formula, system, functional, remark, "reaction energy per molecule (from the uncoated surface and the gas, negative if favourable) [eV]"
unmodified copper (111), "ordered monolayer of the thiol C6H5F9S (R-SH → RS* + ½ H2, R = 1H,1H,2H,2H-perfluorohexyl), coverage 2.6 molecules nm⁻², 1 per surface cell", optB88-vdW on rev-vdW-DF2 geometries, not checked against measurements; without the metal adatoms that real thiolates bind, -1.65